Relaxed structures from a DFT study of the reaction TiCl4 → TiCl3* + Cl* (dissociative adsorption) on bare InP(110)

They can include metastable forms and reference structures, such as a clean host or a free molecule. Learned potentials proposed many of the starting structures, and made any amorphous part.

A slab (Cl4In30P30Ti), relaxed in r2SCAN+rVV10 with the first 24 atoms held:
65
Lattice="12.4857 0 0 0 11.7716 0 0 0 25" pbc="T T F"
P 2.082 1.655 6
P 6.243 1.657 6.001
P 10.404 1.655 6
P 2.081 7.543 6.002
P 6.243 7.545 6.001
P 10.405 7.543 6.002
In 0 0.414 6.651
In 4.163 0.413 6.651
In 8.323 0.413 6.651
In 0 6.3 6.651
In 4.162 6.301 6.651
In 8.323 6.301 6.651
In 2.083 2.927 8.23
In 6.243 2.928 8.231
In 10.403 2.927 8.23
In 2.08 8.813 8.234
In 6.243 8.815 8.232
In 10.406 8.813 8.234
P 0 4.403 8.308
P 4.162 4.407 8.311
P 8.323 4.407 8.311
P 0 10.293 8.313
P 4.161 10.292 8.313
P 8.325 10.292 8.313
In 0.008 0.002 10.398
In 8.315 0.001 10.398
P 2.086 1.503 10.392
P 6.238 1.502 10.392
P 10.404 1.491 10.384
In 0.001 5.913 10.372
In 4.162 5.896 10.398
In 8.323 5.916 10.375
P 2.081 7.399 10.391
P 6.241 7.401 10.39
P 10.406 7.41 10.398
In 4.162 11.767 10.395
P 0.016 4.429 12.43
P 8.307 4.43 12.431
P 4.162 10.235 12.447
In 2.08 2.934 12.541
In 6.243 2.934 12.54
In 10.404 3.004 12.458
P 4.162 4.411 12.482
P 8.335 10.291 12.489
P 12.474 10.292 12.489
In 2.06 8.776 12.578
In 6.263 8.777 12.578
In 10.405 8.777 12.598
In 0.084 0.405 14.148
In 4.162 0.35 14.085
In 8.24 0.404 14.148
In 8.341 6.203 14.242
In 12.469 6.202 14.241
In 4.162 6.297 14.167
P 10.404 1.636 14.657
P 2.138 1.654 14.782
P 6.186 1.653 14.781
P 2.066 7.514 14.802
P 6.257 7.515 14.803
P 10.405 7.519 14.809
Cl 8.414 4.005 16.06
Cl 12.39 4.001 16.06
Ti 10.401 3.232 16.848
Cl 10.392 1.357 17.986
Cl 10.404 4.649 18.554

A slab (Cl4In30P30Ti), relaxed in r2SCAN+rVV10 with the first 24 atoms held:
65
Lattice="12.4857 0 0 0 11.7716 0 0 0 25" pbc="T T F"
P 2.082 1.655 6
P 6.243 1.657 6.001
P 10.404 1.655 6
P 2.081 7.543 6.002
P 6.243 7.545 6.001
P 10.405 7.543 6.002
In 0 0.414 6.651
In 4.163 0.413 6.651
In 8.323 0.413 6.651
In 0 6.3 6.651
In 4.162 6.301 6.651
In 8.323 6.301 6.651
In 2.083 2.927 8.23
In 6.243 2.928 8.231
In 10.403 2.927 8.23
In 2.08 8.813 8.234
In 6.243 8.815 8.232
In 10.406 8.813 8.234
P 0 4.403 8.308
P 4.162 4.407 8.311
P 8.323 4.407 8.311
P 0 10.293 8.313
P 4.161 10.292 8.313
P 8.325 10.292 8.313
In 4.171 0.03 10.386
In 8.324 0 10.403
In 12.477 0.031 10.387
P 2.081 1.517 10.385
P 6.254 1.511 10.387
P 10.394 1.511 10.387
In 4.187 5.892 10.389
In 8.323 5.867 10.41
In 12.459 5.888 10.386
P 2.08 7.359 10.37
P 6.256 7.394 10.396
P 10.392 7.392 10.396
P 4.173 4.367 12.445
P 12.473 4.366 12.443
In 2.081 8.953 12.365
P 8.323 4.357 12.482
In 6.239 8.834 12.54
In 10.41 8.832 12.539
P 4.181 10.341 12.462
P 8.324 10.302 12.497
P 12.466 10.342 12.463
In 10.405 2.85 12.595
In 2.08 2.882 12.576
In 6.24 2.85 12.596
In 4.365 6.206 14.117
In 12.287 6.206 14.114
In 8.325 6.27 14.104
In 8.322 0.403 14.21
In 0.067 0.291 14.349
In 4.091 0.288 14.349
P 2.082 7.346 14.421
P 6.214 1.606 14.822
P 10.43 1.607 14.822
P 2.08 1.722 14.798
P 6.296 7.58 14.805
P 10.355 7.579 14.803
Cl 0.435 10.195 16.225
Cl 3.732 10.185 16.216
Ti 2.077 8.47 16.54
Cl 0.457 7.329 17.57
Cl 3.692 7.327 17.572

A slab (Cl4In30P30Ti), relaxed in r2SCAN+rVV10 with the first 24 atoms held:
65
Lattice="12.4857 0 0 0 11.7716 0 0 0 25" pbc="T T F"
P 2.082 1.655 6
P 6.243 1.657 6.001
P 10.404 1.655 6
P 2.081 7.544 6.002
P 6.243 7.545 6.001
P 10.405 7.544 6.002
In 0 0.414 6.65
In 4.163 0.413 6.651
In 8.323 0.413 6.651
In 0 6.3 6.651
In 4.162 6.301 6.651
In 8.323 6.301 6.651
In 2.083 2.927 8.23
In 6.243 2.928 8.231
In 10.403 2.927 8.23
In 2.08 8.813 8.234
In 6.243 8.815 8.232
In 10.406 8.813 8.234
P 0 4.403 8.308
P 4.162 4.407 8.311
P 8.323 4.407 8.311
P 0 10.294 8.313
P 4.161 10.292 8.313
P 8.325 10.292 8.313
In 4.173 0.028 10.385
In 12.477 0.028 10.386
P 2.083 1.514 10.401
P 6.257 1.509 10.381
P 10.393 1.508 10.38
In 4.179 5.884 10.407
In 8.322 5.879 10.402
In 12.47 5.879 10.405
P 2.08 7.368 10.373
P 6.247 7.387 10.385
P 10.401 7.383 10.383
In 8.324 11.768 10.395
In 2.081 8.97 12.358
In 10.396 2.901 12.547
P 4.167 4.374 12.456
P 8.324 4.4 12.489
P 12.482 4.371 12.457
In 10.392 8.778 12.546
P 4.207 10.315 12.473
P 8.323 10.281 12.465
P 12.44 10.316 12.472
In 2.083 2.902 12.593
In 6.251 2.901 12.55
In 6.255 8.777 12.552
In 8.324 0.396 14.135
In 8.323 6.305 14.146
In 4.163 0.417 14.168
In 12.484 0.419 14.167
In 4.348 6.054 14.318
In 12.3 6.058 14.313
P 2.082 7.382 14.384
P 2.081 1.642 14.826
P 6.254 1.653 14.791
P 10.394 1.655 14.79
P 6.271 7.574 14.798
P 10.376 7.576 14.794
Cl 0.464 4.942 16.517
Cl 3.688 4.93 16.51
Ti 2.078 6.828 16.634
Cl 3.725 8.033 17.501
Cl 0.441 8.052 17.493

A slab (Cl4In30P30Ti), relaxed in r2SCAN+rVV10 with the first 24 atoms held:
65
Lattice="12.4857 0 0 0 11.7716 0 0 0 25" pbc="T T F"
P 2.082 1.655 6
P 6.243 1.657 6.001
P 10.404 1.655 6
P 2.081 7.543 6.002
P 6.243 7.545 6.001
P 10.405 7.543 6.002
In 0 0.414 6.651
In 4.163 0.413 6.651
In 8.323 0.413 6.651
In 0 6.3 6.651
In 4.162 6.301 6.651
In 8.323 6.301 6.651
In 2.083 2.927 8.23
In 6.243 2.928 8.231
In 10.403 2.927 8.23
In 2.08 8.813 8.234
In 6.243 8.815 8.232
In 10.406 8.813 8.234
P 0 4.403 8.308
P 4.162 4.407 8.311
P 8.323 4.407 8.311
P 0 10.293 8.313
P 4.161 10.292 8.313
P 8.325 10.292 8.313
In 4.17 0.032 10.383
In 8.321 0 10.402
In 12.482 0.036 10.377
P 2.083 1.524 10.399
P 6.254 1.516 10.392
P 10.395 1.514 10.388
In 4.192 5.88 10.409
In 8.315 5.874 10.406
In 12.469 5.881 10.39
P 2.086 7.352 10.364
P 6.25 7.391 10.388
P 10.396 7.38 10.392
In 2.095 8.922 12.366
P 12.465 10.305 12.431
P 0.014 4.366 12.457
P 4.173 4.427 12.478
P 8.316 4.382 12.489
In 10.394 8.823 12.525
P 4.191 10.321 12.457
P 8.301 10.271 12.47
In 2.133 2.901 12.596
In 6.218 2.895 12.58
In 10.395 2.887 12.572
In 6.219 8.768 12.562
In 8.312 0.388 14.141
In 12.282 6.217 14.107
In 8.286 6.278 14.14
In 0.019 0.349 14.195
In 4.143 0.365 14.235
In 4.379 5.942 14.509
P 2.089 7.365 14.464
P 6.244 1.628 14.81
P 10.406 1.612 14.787
P 2.068 1.652 14.807
P 6.267 7.578 14.812
P 10.348 7.573 14.801
Ti 2.015 8.776 16.333
Cl 3.846 10.037 16.304
Cl 0.211 10.083 16.258
Cl 3.979 4.6 16.429
Cl 1.959 7.478 18.059

A slab (Cl4In30P30Ti), relaxed in r2SCAN+rVV10 with the first 24 atoms held:
65
Lattice="12.4857 0 0 0 11.7716 0 0 0 25" pbc="T T F"
P 2.082 1.655 6
P 6.243 1.657 6.001
P 10.404 1.655 6
P 2.081 7.544 6.002
P 6.243 7.545 6.001
P 10.405 7.544 6.002
In 0 0.414 6.65
In 4.163 0.413 6.651
In 8.323 0.413 6.651
In 0 6.3 6.651
In 4.162 6.301 6.651
In 8.323 6.301 6.651
In 2.083 2.927 8.23
In 6.243 2.928 8.231
In 10.403 2.927 8.23
In 2.08 8.813 8.234
In 6.243 8.815 8.232
In 10.406 8.813 8.234
P 0 4.403 8.308
P 4.162 4.407 8.311
P 8.323 4.407 8.311
P 0 10.294 8.313
P 4.161 10.292 8.313
P 8.325 10.292 8.313
In 4.17 0.031 10.382
In 12.483 0.035 10.377
P 2.083 1.525 10.4
P 6.255 1.514 10.389
P 10.395 1.512 10.386
In 4.191 5.882 10.407
In 8.315 5.873 10.405
In 12.47 5.882 10.389
P 2.085 7.357 10.364
P 6.25 7.392 10.387
P 10.396 7.38 10.391
In 8.322 11.769 10.402
In 2.094 8.927 12.37
P 12.462 10.306 12.433
P 0.014 4.366 12.456
P 4.172 4.427 12.475
P 8.315 4.38 12.485
In 10.392 8.82 12.526
P 4.192 10.323 12.457
P 8.301 10.271 12.472
In 2.134 2.902 12.599
In 6.216 2.893 12.576
In 10.395 2.888 12.567
In 6.219 8.765 12.564
In 8.31 0.39 14.141
In 12.285 6.217 14.104
In 8.288 6.274 14.138
In 0.017 0.35 14.194
In 4.143 0.359 14.239
In 4.38 5.94 14.505
P 2.089 7.367 14.463
P 2.067 1.649 14.807
P 6.242 1.629 14.806
P 10.405 1.616 14.783
P 6.27 7.573 14.811
P 10.348 7.568 14.799
Ti 2.017 8.761 16.342
Cl 3.847 10.027 16.308
Cl 0.208 10.061 16.265
Cl 3.983 4.595 16.425
Cl 1.956 7.455 18.065
